Computed values

diamond (Fd-3m) with N on 0.781% of the C sites (1.4×10²¹ cm⁻³), periodic array of neutral dopants, at the undoped r2SCAN lattice, site symmetry 3m, no spin-orbit coupling by LAK on r²SCAN geometries (remark: not checked against measurements) → shift of the lowest minority-spin VBM-derived level upon doping -0.046 eV, VBM spectral weight in the lowest of its split levels (minority spin) 66 %, shift of the second-lowest minority-spin VBM-derived level upon doping 0.109 eV, 2nd-lowest E_v sublevel spectral weight (minority spin) 31 %
InP (F-43m) with C on 3.12% of the In sites (6.1×10²⁰ cm⁻³), periodic array of neutral dopants, at the undoped r2SCAN+rVV10 lattice, site symmetry 3m, no spin-orbit coupling by LAK on r²SCAN geometries (remark: not checked against measurements; another form is close in energy, and other methods may prefer it) → ΔE on doping, lowest split VBM level (majority spin) -0.026 eV, spectral weight of the lowest level of the split valence band edge (majority spin) 70 %, ΔE_VBM (doped − undoped, 2nd-lowest sublevel, maj. spin) 0.431 eV, 2nd-lowest E_v sublevel spectral weight (majority spin) 17 %
3C-SiC (space group F-43m) doped with 1.8×10²¹ cm⁻³ Ge occupying 3.7% of the C sites, periodic dopants in the neutral charge state, lattice vectors of the r2SCAN-relaxed undoped host, spin-orbit effects omitted by HSE06 on r²SCAN geometries (remark: not checked against measurements; the valence band edge is ill-defined) → energy of the lowest VBM-derived level in the doped crystal relative to the undoped VBM -0.313 eV, spectral weight in the lowest-energy level arising from valence band edge splitting 62 %, energy of the second-lowest VBM-derived level in the doped crystal relative to the undoped VBM 0.838 eV, spectral weight carried by the second-lowest component of the split valence band maximum 34 %
Ge (Fd-3m) with In on 1.85% of the Ge sites (8.1×10²⁰ cm⁻³), periodic array of neutral dopants, at the undoped r2SCAN lattice, no spin-orbit coupling, conduction band edge taken at L by r2SCAN (remark: not checked against measurements) → energy of the lowest VBM-derived level in the doped crystal relative to the undoped VBM -0.706 eV, spectral weight in the lowest-energy level arising from valence band edge splitting 9 %, energy of the second-lowest VBM-derived level in the doped crystal relative to the undoped VBM 0.174 eV, spectral weight carried by the second-lowest component of the split valence band maximum 89 %
indium-doped 4H-SiC (P6_3mc) containing 1.0×10²¹ cm⁻³ of substitutional In_Si (2.08% of that sublattice), ordered array of neutral impurities on hexagonal (h) sites, 4 nearest-neighbor C, pure host's r2SCAN lattice, local symmetry 3m, spin-orbit coupling neglected by HSE06 on r²SCAN geometries (remark: not checked against measurements; another form is close in energy, and other methods may prefer it; its carriers are neither clearly free nor bound; the valence band edge is ill-defined) → shift of the lowest minority-spin VBM-derived level upon doping -0.305 eV, VBM spectral weight in the lowest of its split levels (minority spin) 29 %, shift of the second-lowest minority-spin VBM-derived level upon doping 0.266 eV, 2nd-lowest E_v sublevel spectral weight (minority spin) 67 %
ZnO (P63mc) at a doping level of 2.6×10²¹ cm⁻³ (6.25% substitution of Zn by Sn), periodic dopants in the neutral charge state, lattice vectors of the r2SCAN-relaxed undoped host, spin-orbit effects omitted by r2SCAN (remark: not checked against measurements) → energy of the lowest VBM-derived level in the doped crystal relative to the undoped VBM -0.511 eV, spectral weight in the lowest-energy level arising from valence band edge splitting 8 %, energy of the second-lowest VBM-derived level in the doped crystal relative to the undoped VBM 0.067 eV, spectral weight carried by the second-lowest component of the split valence band maximum 74 %
ZnO (space group P63mc) with 1.39% Hf occupancy of the Zn sites (5.9×10²⁰ Hf atoms per cm³), periodic dopants in the neutral charge state, lattice vectors of the r2SCAN-relaxed undoped host, spin-orbit effects omitted by r2SCAN (remark: not checked against measurements) → energy of the lowest VBM-derived level in the doped crystal relative to the undoped VBM -0.298 eV, spectral weight in the lowest-energy level arising from valence band edge splitting 17 %, energy of the second-lowest VBM-derived level in the doped crystal relative to the undoped VBM 0.055 eV, spectral weight carried by the second-lowest component of the split valence band maximum 75 %
2H-WS2 (P63/mmc) substitutionally doped with nitrogen to 7.7×10²⁰ cm⁻³ (2.08% of the sulfur sites), layered crystal in bulk form, neutral dopant superlattice, r2SCAN+rVV10 cell parameters of the undoped host, SOC excluded by r²SCAN on r²SCAN+rVV10 geometries (remark: not checked against measurements) → energy of the lowest VBM-derived level in the doped crystal relative to the undoped VBM -0.700 eV, spectral weight in the lowest-energy level arising from valence band edge splitting 14 %, energy of the second-lowest VBM-derived level in the doped crystal relative to the undoped VBM 0.169 eV, spectral weight carried by the second-lowest component of the split valence band maximum 82 %
3C-SiC (space group F-43m) doped with 1.8×10²¹ cm⁻³ B occupying 3.7% of the C sites, periodic dopants in the neutral charge state, lattice vectors of the r2SCAN-relaxed undoped host, spin-orbit effects omitted by r2SCAN (remark: not checked against measurements; its carriers are neither clearly free nor bound; the valence band edge is ill-defined) → shift of the lowest minority-spin VBM-derived level upon doping -0.298 eV, VBM spectral weight in the lowest of its split levels (minority spin) 44 %, shift of the second-lowest minority-spin VBM-derived level upon doping 0.500 eV, 2nd-lowest E_v sublevel spectral weight (minority spin) 55 %
tin-doped 3C-SiC (F-43m) with [Sn_C] = 4.5×10²⁰ cm⁻³ (0.926% of that sublattice), periodic dopants in the neutral charge state, lattice vectors of the r2SCAN-relaxed undoped host, spin-orbit effects omitted by r2SCAN (remark: not checked against measurements) → energy of the lowest VBM-derived level in the doped crystal relative to the undoped VBM -0.082 eV, spectral weight in the lowest-energy level arising from valence band edge splitting 84 %, energy of the second-lowest VBM-derived level in the doped crystal relative to the undoped VBM 0.744 eV, spectral weight carried by the second-lowest component of the split valence band maximum 12 %
1.5×10²¹ cm⁻³ In-doped Si3Ge (P-4m2 host, Ge-site dopant fraction 12.5%), ordered-alloy model without spin-orbit coupling, periodic arrangement of neutral dopant atoms, undoped bulk r2SCAN cell dimensions by HSE06 on r²SCAN geometries (remark: not checked against measurements) → energy of the lowest VBM-derived level in the doped crystal relative to the undoped VBM -0.879 eV, spectral weight in the lowest-energy level arising from valence band edge splitting 12 %, energy of the second-lowest VBM-derived level in the doped crystal relative to the undoped VBM 0.301 eV, spectral weight carried by the second-lowest component of the split valence band maximum 86 %
GaN (space group P63mc) with 1.39% Si occupancy of the N sites (6.1×10²⁰ Si atoms per cm³), periodic dopants in the neutral charge state, lattice vectors of the r2SCAN-relaxed undoped host, spin-orbit effects omitted by TASK on r²SCAN geometries (remark: not checked against measurements) → ΔE on doping, lowest split VBM level (majority spin) -0.071 eV, spectral weight of the lowest level of the split valence band edge (majority spin) 74 %, ΔE_VBM (doped − undoped, 2nd-lowest sublevel, maj. spin) 0.704 eV, 2nd-lowest E_v sublevel spectral weight (majority spin) 17 %
gallium-doped 4H-SiC (P6_3mc) containing 3.0×10²¹ cm⁻³ of substitutional Ga_C (6.25% of that sublattice), ordered array of neutral impurities on hexagonal (h) sites, 4 nearest-neighbor Si, pure host's r2SCAN lattice, local symmetry 3m, spin-orbit coupling neglected by HSE06 on r²SCAN geometries (remark: not checked against measurements; another form is close in energy, and other methods may prefer it; the valence band edge is ill-defined) → ΔE on doping, lowest split VBM level (majority spin) -0.290 eV, spectral weight of the lowest level of the split valence band edge (majority spin) 69 %, ΔE_VBM (doped − undoped, 2nd-lowest sublevel, maj. spin) 2.379 eV, 2nd-lowest E_v sublevel spectral weight (majority spin) 21 %
InP (F-43m) with Si replacing 3.12% of the P atoms (6.1×10²⁰ cm⁻³), regular array of uncharged dopant atoms, r2SCAN+rVV10-optimized cell of the undoped host, spin-orbit effects omitted by r2SCAN (remark: not checked against measurements) → energy of the lowest VBM-derived level in the doped crystal relative to the undoped VBM -0.534 eV, spectral weight in the lowest-energy level arising from valence band edge splitting 10 %, energy of the second-lowest VBM-derived level in the doped crystal relative to the undoped VBM 0.142 eV, spectral weight carried by the second-lowest component of the split valence band maximum 89 %
2H-MoSe2 (P63/mmc) substitutionally doped with nitrogen to 5.0×10²⁰ cm⁻³ (1.56% of the selenium sites), layered crystal in bulk form, neutral dopant superlattice, r2SCAN+rVV10 cell parameters of the undoped host, SOC excluded by TASK on r²SCAN+rVV10 geometries (remark: not checked against measurements; its carriers are neither clearly free nor bound; the valence band edge is ill-defined) → shift of the lowest minority-spin VBM-derived level upon doping -0.363 eV, VBM spectral weight in the lowest of its split levels (minority spin) 32 %, shift of the second-lowest minority-spin VBM-derived level upon doping 0.249 eV, 2nd-lowest E_v sublevel spectral weight (minority spin) 65 %
crystalline InGaZnO4 (R3m) at a substitutional Al doping level of 3.1×10²¹/cm³ (Zn-site fraction 25%), ordered uncharged dopants in a crystal with separate gallium and zinc layers, r2SCAN-optimized lattice of the undoped material, spin-orbit effects ignored by TASK on r²SCAN geometries (remark: not checked against measurements; the valence band edge is ill-defined) → energy of the lowest VBM-derived level in the doped crystal relative to the undoped VBM -0.945 eV, spectral weight in the lowest-energy level arising from valence band edge splitting 14 %, energy of the second-lowest VBM-derived level in the doped crystal relative to the undoped VBM -0.425 eV, spectral weight carried by the second-lowest component of the split valence band maximum 50 %